| formula | theory | remark | result |
|---|---|---|---|
| PbO on In2Se3-tet | r²SCAN+rVV10 with HSE06 band edges | this method failed a lab check: barrier for holes | valence band offset of In2Se3-tet with respect to PbO -0.0213 eV |
| 4H SiC(0001)B deposited on GaN(0001)A (P6_3mc), lattice match 3 | r²SCAN+rVV10 | - | minimum atom–atom distance between film and substrate 1.94 angstrom |
| Pm-3m LaZn(110) on F-43m CuI(110) | r²SCAN+rVV10 with HSE06 band edges | this method failed a lab check: a barrier's change between two metals on one substrate | electron Schottky barrier 1.04 eV; hole Schottky barrier 1.52 eV |
| BaI2(100) (Pnma) deposited on WS2(0001) (P6_3/mmc) | r²SCAN+rVV10 | - | ideal work of separation (W_sep) 0.151 J m⁻²; minimum atom–atom distance between film and substrate 3.51 angstrom; interfacial dipole shift -0.0916 eV |
| MoO3(100) (Pnma)/TlSbTe2(01-12) (R-3m) stack | r²SCAN+rVV10 with HSE06 band edges | - | valence band offset of MoO3 with respect to TlSbTe2 -3.32 eV; conduction band offset of MoO3 with respect to TlSbTe2 -0.228 eV |
| Yb on AlSb(110) | r2SCAN meta-GGA | - | areal energy density of the interface -2.69 J m⁻² |
| Mo(111) (Im-3m) deposited on CaMg2Sb2(0001) (P-3m1) | r²SCAN+rVV10 | this method failed a lab check: work of separation | ideal work of separation (W_sep) 2.77 J m⁻² |
| ZrSe3(001) (P2_1/m)/Bi2Sn2O7(110) (Fd-3m) stack | r²SCAN+rVV10 with HSE06 band edges | - | valence band offset of ZrSe3 with respect to Bi2Sn2O7 0.917 eV; conduction band offset of ZrSe3 with respect to Bi2Sn2O7 -1.65 eV |